DFT results

- CH2CH2I adsorbed on Ru(0001) precovered with 2.0 CH2CHCHCH2 per nm², 1.02 nm² cell: rev-vdW-DF2 (remark: an adsorbed state may be short-lived) closest C(ads)–Ru(surf) contact 2.19 Å, closest I(ads)–Ru(surf) contact 2.65 Å, largest C-H bond length inside the adsorbate 1.11 Å, r(C–C) within the adsorbate 1.49 Å, r(C–I) within the adsorbate 2.28 Å
- uncovered (111) face of iridium, N atom (bonded to 2 C and Hf, and to Ir of the surface; one of 2 alike) of intact adsorbed Hf(NEtMe)4, coverage 0.63 per nm²: PBEsol ΔSCF on r2SCAN+rVV10 geometries (remark: not checked against measurements) core-level N 1s binding-energy shift (relative to N bonded to 2 C and Hf in gaseous Hf(NEtMe)4, after adding the adsorbate-free surface's work function) 0.82 eV
- amorphous carbon hydrogenated to 36 at.% H (model composition C₉₆H₅₄), reaction C-C + HBr → C-Br + H-C of one molecule with one C-C bond, at one 1.57 Å bond picked as typical, with the attacked C bonded to 1 H and 3 C, and the leaving C to 4 C at angles of 98°, 104° and 121° to the bond, at the transition state: r2SCAN+rVV10 (remark: the glass is a bond-switching model; the highest of 2 saddles; the product is barely a minimum) Bader effective charge of the C being attacked -0.03 e, partial charge (Bader) on the leaving C -0.02 e, AIM charge on the bromine atom from the reactant molecule -0.30 e, q_Bader(transferred H) 0.04 e
- porous organosilicate glass (SiCOH) with two methyl groups to three Si (modelled as Si27C18O45H54), reaction Si-CH3 + HBr → Si-Br + CH4 of one molecule with one Si-CH3 bond, at one 1.84 Å bond picked for a low transition state, with the attacked Si bonded to 3 O and 1 C, and the leaving C to 3 H and 1 Si at angles of 111°, 111° and 111° to the bond: rev-vdW-DF2 on r2SCAN+rVV10 geometries (remark: barely checked against measurements; the glass is a bond-switching model; probably about 0.2 eV too low, to judge by coupled cluster on molecules) transition-state energy relative to the gas-phase molecule and pristine glass 1.31 eV, activation energy relative to the molecule's lowest-energy state next to the bond 1.71 eV
- amorphous In2O3, O atom (bonded to 3 In; 3.81 Å from the defect) at interstitial H (charge +1; as a hydroxyl; nearest metals In at 2.5 Å, In at 2.6 Å, In at 2.7 Å, In at 2.8 Å and In at 2.9 Å): DFT-r2SCAN (remark: such values missed their lab check; a learned potential made the glass) oxygen-17 quadrupolar coupling C_Q 4.31 MHz, asymmetry parameter η of the electric field gradient tensor 0.67
- atomic H adsorbed on Al-terminated RuAl(100) precovered with 1.9 dmbd per nm², 1.61 nm² cell, dmbd: 2,3-dimethylbutadiene: optB88-vdW//rev-vdW-DF2 (remark: the same calculation in rev-vdW-DF2 missed its lab check on clean surfaces) reaction energy of formation from gaseous H₂ -0.23 eV
- o-hafnium oxide [Pca2₁], Si atom occupying a Hf lattice site, net spin 1 μB at charge +1 and 0 μB at charge 0: HISS (remark: such values missed their lab check) E(q = +1, R_eq of q = 0) − E(q = +1, R_eq of q = +1) 1.82 eV, mean number of phonons emitted (Huang–Rhys factor) on relaxing in charge state +1 from the charge 0 geometry 52, effective harmonic phonon energy of the q = +1 potential energy curve in the +1/0 configuration coordinate diagram 32 meV, E(q = 0, R_eq of q = +1) − E(q = 0, R_eq of q = 0) 1.86 eV, mean number of phonons emitted (Huang–Rhys factor) on relaxing in charge state 0 from the charge +1 geometry 59, effective harmonic phonon energy of the q = 0 potential energy curve in the +1/0 configuration coordinate diagram 28 meV
- 4H-silicon carbide, defect pair of an interstitial N atom and a Si antisite on the C site, 4H polytype, charge +1, C1 symmetry, local vibrational mode: the highest of 5: DFT-r2SCAN fractional contribution of the defect's nitrogen atom to the kinetic energy of the mode 0.79, greater of the fractional contributions to the mode kinetic energy from the 2 Si neighbours 1.69 Å away from the N of the defect 0.06, fractional contribution of the defect's silicon atom to the kinetic energy of the mode 0.05, lower of the kinetic energy distribution (KED) fractions for the 2 silicon atoms 1.69 Å from the defect's nitrogen 0.04, polar angle θ of the displacement relative to c (defect N) 81 deg
- α-cristobalite SiO₂ cut along the (101) plane and hydroxylated to 4.9 Q³ Si–OH groups per nm², etch step (*NH)SiF(CH3)2 + HF(g) + NH3(g) → *NH2 + NH3(g) + SiF2(CH3)2(g) (HF breaking the last Si-N back bond, with NH3 as the proton's relay), 1.63 nm² cell: r2SCAN+rVV10 (remark: not checked against measurements) ΣE(isolated products) − ΣE(isolated reactants) -0.60 eV, energy of reaction from infinitely separated reactants to surface-bound products prior to desorption -1.36 eV, ΔE_des for removal of both gas-phase products 0.76 eV
- AlN(10-10), with one NH2 on each top Al and one H on each top N, etch step *NH + HCl(g) → Cl (held as an anion, near the surface but with no covalent bond to it) + *NH-H (HCl splitting its H-Cl bond), 0.93 nm² cell: RPBE//r2SCAN+rVV10 (remark: not checked against measurements; other bonds change too) E_rxn (product minus isolated reactants) -0.90 eV
- bare α-MoO3(010), ligand transfer O* + SOF2 → O-SOF* + F*, which hands F to a top Mo atom (originally bonded to 6 O), 1.29 nm² cell: rev-vdW-DF2//r2SCAN+rVV10 (remark: not checked against measurements; the slab may be too thin) adsorption energy E_ads prior to reaction, with negative values for exothermic adsorption -0.16 eV, energy change from the separated reactants to the product 0.46 eV
- C [Fd-3m], Mg on C's site next to a vacancy of C, net spin 3 μB at charge -1 and 2 μB at charge -2: DD-r2SCAN (remark: the spin is unsure) offset ΔQ of the potential energy curve minima for charge states -1 and -2 0.41 amu^½ Å, maximum ionic displacement between the -1 and -2 charge states 0.04 Å